DFT results

[r2SCAN-L] Al12CoNi2 (C2/m): density of states within about 0.4 eV of the Fermi level = 0.374 states/eV per atom
[PBEsol] Sr2Ir3AgSn4 (P-4m2): density of states within about 0.4 eV of the Fermi level = 0.604 states/eV per atom
[r2SCAN] cubic niobium-tin, Ti dopant on a Nb site, site fraction 1/24 (remark: doubtful: the cells may differ in a second way, such as a distortion that only some of them made, so their differences needn't come from the stated change): density of states within about 0.4 eV of the Fermi level = 1.103 states/eV per atom
[r2SCAN] Ta4NbW5 (P4/mmm), Sn substituting for Nb, 1 in 4: density of states within about 0.4 eV of the Fermi level = 0.723 states/eV per atom
[r2SCAN+rVV10] La3NiAl5 (P31m), neutral Ni-on-Al antisite (9-fold site), 27-atom cell: density of states within about 0.4 eV of the Fermi level = 0.582 states/eV per atom
[r2SCAN+rVV10] GdFeO3-type bismuth manganite: density of states within about 0.4 eV of the Fermi level = 0.136 states/eV per atom, spin polarisation near the Fermi level = 100 %, largest spin moment on one atom = 3.591 μB; vs expt.: BiMnO3 (monoclinic perovskite, C2): ordered moment 3.2 μB (for Mn, 20 K, neutron powder diffraction)
[r2SCAN+SOC] Sr2AuGe3 (Fmmm), neutral missing Au atom, cell size N_atoms = 24: density of states within about 0.4 eV of the Fermi level = 0.267 states/eV per atom
[r2SCAN+D3(BJ)] ordered TaSe1.5Te0.5 (P-6m2): density of states within about 0.4 eV of the Fermi level = 0.698 states/eV per atom